DFT results

NdPt2Ge2 (space group I4/mmm) by DFT (LDA) → N(E) within ~0.4 eV of E_F 2.355 states/eV per atom, spin polarisation near the Fermi level 70.27 %, highest spin magnetic moment among all atomic sites 3.278 μB
Ta2NbMo3 (space group R-3m) by hybrid DFT (HSE06) → mean atomic volume 17.2 Å^3/atom
tetragonal Hf4CN2 (space group I-4m2) by DFT (r2SCAN) → N(E) within ~0.4 eV of E_F 0.463 states/eV per atom
monoclinic Y2Co3RuSi2Ge2 (space group Pm), superlattice with a 2 + 2 repeat by DFT-PBEsol → formation energy per atom -0.78 eV per atom
orthorhombic Hf2Ti2In2AlGa (space group Pmm2), superlattice with a 2 + 2 repeat by HSE12s+SOC → N(E) within ~0.4 eV of E_F 0.520 states/eV per atom
monoclinic BiSbTe2Se2 (space group C2/m), superlattice with a 2 + 2 repeat by PET-MAD-S 1.6 (machine-learned potential) → formation energy per atom -0.24 eV per atom
BaAuGa (space group Pnma) by hybrid DFT (HSE06) → formation energy per atom -0.58 eV per atom
MnCo2Al (space group Fm-3m) by DFT-PBEsol → mean atomic volume 11.1 Å^3/atom